Calculated properties

Formula; Symmetry; System; experiment; Theory; Remark; Ionization energy [eV]
NaRbClI (110); P4mm, tetragonal; 9.7 Å film; -; DFT (PBEsol); -; 5.74
PbSe; -; (110)-cut slab, about 13 Å thick; -; r²SCAN+rVV10; -; 4.86
wurtzite AlAs (10-10); P6_3mc, hexagonal; 3.4 Å film; AlAs (F-43m): ionisation energy 6 eV; RPBE; -; 5.52
ordered AlAs0.5Sb0.5 (11-20); R3m, rhombohedral; 10.5 Å film; -; PBE0@PBE; -; 5.67
rock-salt BaSe; Fm-3m; (001) surface, 6.6 Å film; BaSe (cubic, Fm-3m): ionisation energy 4.7 eV (298 K, photoelectric threshold); DFT (PBEsol); -; 4.20
H4SnN2F2; C2/m, monoclinic; ultrathin sheet, 1 layer; -; vdW-DF-C09; -; 6.14
3R-MoSSe; R3m; sheet, 3 layers; -; PBE+D3(BJ); doubtful; 3.93
beta-Si3N4 (0001); -; 5.9 Å film; -; HSEsol; -; 7.05
open-framework Si (Si24); -; (001)-oriented surface, 6.4 Å film, hydrogen-capped; -; PBE+D2; -; 4.47
PbSiCTe; R3m, rhombohedral; ultrathin sheet, 1 layer; -; RPBE; doubtful; 4.31
CdGePAs (11-20); R3m, rhombohedral; 4.1 Å film; -; DFT (PBE); -; 5.47
SnZnSb2 (110); I-42d, tetragonal; 4.4 Å film; -; r²SCAN+rVV10; -; 4.97
InAlSb2; R3m; (11-20) surface, 4.5 Å film; -; DFT (PBEsol); -; 4.99
wurtzite CdTe (10-10); P6_3mc, hexagonal; 4.0 Å film; CdTe (F-43m): ionisation energy 5.9 eV (photoemission threshold); DFT (PBEsol); -; 5.33
Hf3SiO8 (010); Cmmm, orthorhombic; 9.9 Å film; -; DFT (r2SCAN); -; 7.45
AlGaPSb (11-20); P3m1, trigonal; 6.1 Å film; -; DFT (r2SCAN); -; 5.25